DFT results

1. cubic AuFe (Pm$\bar{3}$m, No. 221): DFT (LDA) (remark: not the ground state; doubtful: it includes the strain energy of another functional's geometry) energy difference ΔE with respect to the P4/mmm phase 106.6 meV/atom
2. cubic Nb$_3$S (Pm$\bar{3}$n, No. 223): hybrid DFT (HSE06) calculated E$_g$ 0.00 eV